Calculated properties

amorphous InGaZnO4 (cooled at 3 K/ps), O atom (neighbours Ga at 1.87 Å (which has 5 O), In at 2.10 Å (5 O), In at 2.12 Å (4 O); 2.5 Å from the defect) at an O vacancy holding two H (charge 0; as two H on metals; the missing O was bonded to 3 In and 1 Zn; nearest metals Zn at 1.9 Å, In at 2.2 Å, In at 2.2 Å, In at 2.3 Å and Ga at 3.1 Å); LAK ΔSCF on r2SCAN geometries (remark: not checked against measurements; a learned potential made the glass); core-level O 1s binding-energy shift (relative to its element's mean in the defect-free film) -0.18 eV